Calculated properties

## zinc-blende GaP (space group F-43m), Ga on P's site, charge -1, spin 1/2, about Cs symmetry, nucleus: P with 4 Ga at 2.35 to 2.41 Å, 3.78 Å from the atom with the most spin, mean of 2 alike
HSE06 results
remark: the isotropic part lacks core polarization
isotropic ³¹P hyperfine coupling a: 64.7 MHz
axial ³¹P hyperfine coupling b (A∥ = a + 2b): 15.4 MHz